First-principles data

LDA on r²SCAN+rVV10 geometries gives a substrate-free Hf$_{0.5}$Zr$_{0.5}$O$_{2}$ film 6 cation layers thick, cut parallel to the (001) plane of the monoclinic P21/c crystal (Hf and Zr in alternate planes, 2×1 cell, bare, doped with 2 N for O and 1 O vacancy per 53 Å² cell, dopants in the second cation layer at the face with the lower vacuum level before doping) (remark: not checked against measurements) an energy to dissolve nitrogen, consuming NH$_{3}$ and producing H$_{2}$O of 3.127 eV per N and a change with doping in E$_{vac}$(high) − E$_{vac}$(low), with high and low denoting the faces as ranked before doping of -0.13 eV.
PBEsol on HSE06 geometries gives a substitutional Ni impurity at the Y site in cubic yttrium sesquioxide in Ia$\bar{3}$, cubic (charge -2, spin 1/2, on the Y site with 6 O at a mean 2.28 Å, about C1 symmetry, nucleus: Ni with 3 O at 2.01 to 2.06 Å, part of the defect and with the most spin) (remark: transition-metal guests' couplings missed their lab check; much of the isotropic part may be the PAW potential's error; the orbital term is left out, and may be large) a ⁶¹Ni isotropic hyperfine coupling constant a$_{iso}$ of 80.2 MHz.
HSE06 gives La on Zr's site next to a vacancy of O in monoclinic ZrO2 in P21/c (charge 0, spin 1/2, on the O site with 3 Zr at a mean 2.09 Å, about C1 symmetry, nucleus: Zr with 6 O at 2.07 to 2.17 Å, 3.6 Å from the atom with the most spin) (remark: hardly checked against measurements for such a metal; the orbital term is left out, and may be large; the isotropic part lacks core polarization) an axial hyperfine parameter b of ⁹¹Zr (defined by A∥ = a + 2b) of -12.9 MHz.
r²SCAN predicts that an O atom (bonded to 2 Ga and 1 Zn; 1.74 Å from the defect) at interstitial H (charge -1; as a hydroxyl; nearest metals Zn at 2.4 Å, Zn at 2.5 Å, Ga at 2.6 Å, Ga at 2.7 Å and Zn at 2.7 Å) in amorphous gallium zinc oxide with an atomic Ga:Zn ratio of 1:1 (remark: not checked against measurements; a learned potential made the glass; metals trap two of the electrons; includes a lasting rearrangement of the glass; without the cell's charged background, about 0.2 eV higher per unit of positive charge; with the core hole its sign may differ) has an initial-state contribution to the O 1s binding energy shift from the average over O atoms in the defect-free film of -0.22 eV and an initial-state oxygen 1s core-electron binding energy minus that of the same atom without the defect of 0.15 eV.
r²SCAN gives an O atom (bonded to 3 In and 1 Zn at 1.96 to 2.25 Å) in amorphous In-Ga-Zn-O (In:Ga:Zn = 1:1:2) (quenched sample no. 8, free of defects) (remark: such values missed their lab check; a learned potential made the glass; the sign means little, as η is near 1) a C_Q (e²qQ/h) of ¹⁷O of -1.41 MHz and an electric field gradient asymmetry parameter of 0.95.
HSE06-D3(BJ)//r²SCAN+rVV10 with a ωB97M-V cluster correction gives the reaction O-GaMe2* + N2O → O-GaMe(OMe)* + N2 (oxidant's insertion; following O-H* + GaMe3 → O-GaMe2* + CH4; the grafted Ga is bonded to one O and one OH of the surface) on α-cristobalite SiO$_{2}$(101) surface with 4.9 single silanol groups/nm² (in-plane supercell area of 1.63 nm²) (remark: not checked against measurements) an adsorption energy E$_{ads}$ of the reactant (negative = exothermic) of -0.26 eV, an energy of the separated products relative to the separated reactants of -3.39 eV, a reaction energy ΔE from non-interacting reactants to adsorbed products, desorption not included of -3.52 eV and a desorption energy E$_{des}$ of the gaseous product of 0.13 eV.
PBEsol gives a single Ni atom adsorbed on the Ag(111) surface at a biaxial tensile strain of 1.5% (remark: not checked against measurements) an adatom migration barrier for hopping in the most favourable direction of 0.077 eV.
RPBE on r²SCAN geometries predicts that vacancy-assisted Ti migration in tungsten monocarbide in P$\bar{6}$m2, hexagonal (W-site species + V_W pair, chemical-potential range cut off by elemental precipitation or spontaneous vacancies, stability against other compounds not imposed) (remark: the same calculation in r2SCAN missed its lab check; may not be converged with the cell's size; diffusion in real samples may be far faster) has a W-rich activation energy for diffusion via equilibrium vacancies of 9.43 eV and a C-rich activation energy for diffusion via equilibrium vacancies of 9.03 eV.